Computed values

Q: What does r2SCAN+U give for a neutral vacant O site (Va_O) in trigonal Ca2 O3 V1 (P3̄m1, trigonal)?
A: The change in net magnetic moment per vacancy is 0.00 μ_B.

Task: estimate the DFT-r2SCAN result for a neutral vacant Hf site (Va_Hf) in tetragonal Hf1 O4 Sr2 (P4₂/ncm, tetragonal).
Answer: change in net magnetic moment per vacancy 0.00 μ_B

Q: What does r2SCAN+rVV10 give for a neutral vacant In site (Va_In) in tetragonal Ag1 In2 Sb1 Te2 (I4̄m2, tetragonal)?
A: The change in net magnetic moment per vacancy is 0.00 μ_B.

Q: What does DFT-r2SCAN give for a neutral vacant N site (Va_N) in orthorhombic Ga2 Ge1 N4 Zn1 (Pmn2₁, orthorhombic)?
A: The change in net magnetic moment per vacancy is 1 μ_B.

Task: estimate the r2SCAN+rVV10 result for a neutral Si vacancy in Ag2BeSiTe4 (I-4).
Answer: change in net magnetic moment per vacancy 0.00 μ_B

Task: estimate the DFT-r2SCAN result for a neutral vacant O site (Va_O) in perovskite YTiO₃.
Answer: change in net magnetic moment per vacancy 0.00 μ_B

Q: What does DFT-r2SCAN give for a neutral vacant Cr site (Va_Cr) in orthorhombic Ba1 Cr2 O4 (Pmmn, orthorhombic)?
A: The change in net magnetic moment per vacancy is 4 μ_B.

Task: estimate the DFT-r2SCAN result for a neutral vacant Al site (Va_Al) in hexagonal Al1 Hf4 N3 (P6₃/mmc, hexagonal).
Answer: change in net magnetic moment per vacancy 0.00 μ_B